Computed values

Task: estimate the r2SCAN with the RPA's correction result for a neutral vacant oxygen site (Va_O) in magnesium orthogermanate (space group P4122, #91).
Answer: energy of a vacancy of O with the RPA's correction 5.97 eV

Q: What does DFT-HSE06 give for AsBiMg2O6 (space group Pnma, #62)?
A: The theoretical band gap is 4.80 eV.

Task: estimate the DFT-r2SCAN result for AgCu2KNa2P2 (space group P2/c, #13).
Answer: bulk modulus 37 GPa

Task: estimate the DFT-r2SCAN result for C2Ta2TiZn (space group P63/mmc, #194).
Answer: formation energy -0.64 eV/atom

Task: estimate the r2SCAN+rVV10 result for Li2Ga2Ge2Si10Se2S (space group P-3m1).
Answer: volume 20.7 Å³/atom

Q: What does G0W0 with spin-orbit coupling give for As2CdLi4MgTe (space group P3m1, #156)?
A: The theoretical band gap is 1.97 eV.

Task: estimate the DFT-PBEsol result for IrZr (space group Pnma, #62).
Answer: shear modulus 58 GPa and Young's modulus 157 GPa

Q: What does DFT-r2SCAN give for Mo2Ru2Ti3 (space group R-3m, #166)?
A: The density is 8.49 g/cm³, the cohesive energy is 5.93 eV/atom and the states at Fermi level is 0.351 per eV per atom.

Task: estimate the DFT-r2SCAN result for N7Ti6Zr2 (space group Fm-3m, #225).
Answer: bulk modulus 241 GPa

Task: estimate the DFT-r2SCAN result for the (110) tungsten digermanide surface (space group I4/mmm, #139).
Answer: surface energy 1.85 J/m2

Q: What does r2SCAN+U give for GaO48W12Y11 (space group Cm, #8) (remark: the magnetic order is undecided)?
A: The net magnetic moment is 0.17 μB/atom.

Task: estimate the the study of doping limits (r2SCAN+rVV10, against HSE06's band edges) result for LiMg2GaTe4 (space group I-42m).
Answer: p-type doping limit above the valence-band top 0.77 eV, n-type doping limit below the conduction-band bottom 0.96 eV and lower doping limit 0.77 eV

Q: What does r2SCAN+rVV10 give for ordered In0.2Ga0.8Sb (space group R3m, #160)?
A: The net magnetic moment is 0.00 μB/atom.

Q: What does r2SCANh give for La8Ti7IrNb7MoO48 (space group P1)?
A: The theoretical band gap is 2.06 eV.

Task: estimate the DFT-r2SCAN result for the (132) Ru5Sc4W surface (space group P4/m, #83).
Answer: work function 3.62 eV

Q: What does DFT-r2SCAN give for the (110) AsPd2Pt surface (space group I-4, #82)?
A: The adsorption energy of whole H2 in r2SCAN is -0.17 eV.

Task: estimate the DFT-HSE06 result for δ-lithium aluminate.
Answer: net magnetic moment 0.00 μB/atom

Q: What does DFT-r2SCAN give for the (10-11) Al3Na surface (space group P63/mmc, #194)?
A: The surface energy is 0.69 J/m2.

Task: estimate the r2SCAN+rVV10 result for barium thiosilicate (space group P21/m, #11).
Answer: shear modulus 20 GPa and Young's modulus 50 GPa

Q: What does HSE06+D3 give for RbMg2BiTe (space group Pnma)?
A: The formation energy is -0.79 eV/atom.

Task: estimate the DFT-r2SCAN result for Co2MgTh (space group Pmma, #51).
Answer: largest atomic moment 1.80 μB, magnetisation 0.44 T, size of the spin polarisation at Fermi level 42 % and lead of parallel spins over the best other order 5 meV per magnetic atom

Q: What does DFT-HSE06 give for InK2NbO5 (space group Ima2, #46)?
A: The theoretical least direct gap is 4.53 eV.

Task: estimate the r2SCAN, with faces that a learned potential relaxed and DFT didn't result for Cl16Li12Si (space group I-43m, #217) (face: (1 0 0)).
Answer: formation energy of a 5 nm particle, from slabs that a learned potential relaxed and DFT didn't -1.868 eV per atom

Task: estimate the DFT-PBEsol result for the (101) CdMgP2Sr surface (space group P21/m, #11).
Answer: surface energy 0.76 J/m2

Task: estimate the DFT-r2SCAN result for the (100) BIn2Pd6 surface (space group Fm-3m, #225).
Answer: surface energy 1.44 J/m2

Task: estimate the DFT-r2SCAN result for Ge6NSc10 (space group P-31m, #162).
Answer: density 4.69 g/cm³, cohesive energy 5.11 eV/atom and states at Fermi level 0.454 per eV per atom

Task: estimate the r2SCAN+rVV10 result for BiF13O3Zn7 (space group P-1, #2).
Answer: formation energy -2.32 eV/atom

Task: estimate the RPBE result for MnNi3N (space group Pm-3m) (remark: on (100)).
Answer: potential of zero charge in RPBE -0.42 V and double layer's capacitance in RPBE 23.2 μF/cm²

Q: What does band alignment in G0W0 (on r2SCAN's bands) give for the (001) CdClHHgS3Zn surface (space group P21/m, #11)?
A: The ionisation energy by G0W0 is 8.13 eV and the electron affinity by G0W0 is 5.26 eV.

Task: estimate the r2SCAN+rVV10 result for the (0001) surface of Ba3Sc8In3S16 (space group R-3m).
Answer: work function 3.85 eV

Task: estimate the DFT-r2SCAN result for AcAlN2 (space group Pmmn, #59).
Answer: shear modulus 71 GPa and Young's modulus 185 GPa

Task: estimate the r2SCAN+D4 result for PtAuTiTe6 (space group P312).
Answer: formation energy -0.34 eV/atom